Calculated properties

r²SCAN run on SrCeBiAuO₆ [#10], (210) surface finished: valence band maximum below the vacuum level = 5.5 eV
r²SCAN run on YPdF₇ [#4], (001) surface finished: valence band maximum below the vacuum level = 9.7 eV
r2SCAN+rVV10 run on RbHg₂Cd₂As₃ [#47], (001) surface finished: valence band maximum below the vacuum level = 2.2 eV
r2SCAN+U run on ZnMnO₂ [#156], (112̄0) surface finished: valence band maximum below the vacuum level = 5.0 eV
r²SCAN run on fluorite-type SrF₂, (111) surface finished: valence band maximum below the vacuum level = 8.1 eV; vs experiment: SrF2 (Fm-3m): ionisation energy = 10.96 eV (printed as work function, Fermi energy plus half the gap)
r2SCAN+rVV10 run on BaIn2BiSb [P2/m], (111) surface finished: valence band maximum below the vacuum level = 4.0 eV
r²SCAN run on InVF₆ [#148], (112̄3) surface finished: valence band maximum below the vacuum level = 6.7 eV
r²SCAN run on Hg₂XeF₆ [#64], (131) surface finished: valence band maximum below the vacuum level = 7.6 eV
r²SCAN run on Pb₂SbBr [#166], (0001) surface finished: valence band maximum below the vacuum level = 4.7 eV
r2SCAN+rVV10 run on MgZnScAlSe5 [R3m], (11-20) surface finished: valence band maximum below the vacuum level = 4.7 eV
r2SCAN+rVV10 run on Na₄CdO₃ [#2], (11̄0) surface finished: valence band maximum below the vacuum level = 3.3 eV
r2SCAN+rVV10 run on Bi₆Sb₄Se₁₅ [#147], (0001) surface finished: valence band maximum below the vacuum level = 6.4 eV
r²SCAN run on rutile-type SiO₂, (100) surface finished: valence band maximum below the vacuum level = 8.9 eV; vs experiment: SiO2 (amorphous): ionisation energy = 9.4 eV
r2SCAN+rVV10 run on Cs₂MnTe₂ [#72], (010) surface finished: valence band maximum below the vacuum level = 3.4 eV
r²SCAN run on wurtzite-derived MnGeN₂, (110) surface finished: valence band maximum below the vacuum level = 4.3 eV
r²SCAN run on AgInS2 [Pna21], (010) surface finished: valence band maximum below the vacuum level = 6.0 eV
r²SCAN run on ScAsS [#62], (210) surface finished: valence band maximum below the vacuum level = 5.3 eV
r²SCAN run on CsPN₂ [#15], (010) surface finished: valence band maximum below the vacuum level = 3.0 eV
r2SCAN+rVV10 run on MgAl₂Se₄ [#62], (100) surface finished: valence band maximum below the vacuum level = 6.3 eV
r²SCAN run on BiPaO4 [I41/amd], (112) surface finished: valence band maximum below the vacuum level = 6.2 eV
r2SCAN+rVV10 run on B₆OS₆ [#164], (0001) surface finished: valence band maximum below the vacuum level = 6.0 eV
r²SCAN run on CuNiO₂ [#12], (101̄) surface finished: valence band maximum below the vacuum level = 5.0 eV
r²SCAN run on layered alpha-LiAlO₂, (101̄4) surface finished: valence band maximum below the vacuum level = 6.2 eV
r2SCAN+rVV10 run on MgMo2O7 [P21/c], (001) surface finished: valence band maximum below the vacuum level = 7.7 eV
r²SCAN run on Sr₄Y₄Mn₂Fe₃Zr₃O₂₄ [#9], (010) surface finished: valence band maximum below the vacuum level = 5.0 eV
r2SCAN+rVV10 run on ThTe₂I₂ [#2], (001) surface finished: valence band maximum below the vacuum level = 5.7 eV
r²SCAN run on ZnGaAsPo [#156], (112̄0) surface finished: valence band maximum below the vacuum level = 4.8 eV
r²SCAN run on SrMn₂As₂ [#139], (001) surface finished: valence band maximum below the vacuum level = 1.8 eV
r²SCAN run on BaSb₂Te₄ [#62], (100) surface finished: valence band maximum below the vacuum level = 4.4 eV
r²SCAN run on K₁₀MgSc₈GeS₂₀ [#10], (151) surface finished: valence band maximum below the vacuum level = 4.4 eV
r²SCAN run on BaCaCrF₇ [#13], (001) surface finished: valence band maximum below the vacuum level = 5.4 eV
r2SCAN+rVV10 run on HBO₂ [#19], (001) surface finished: valence band maximum below the vacuum level = 8.4 eV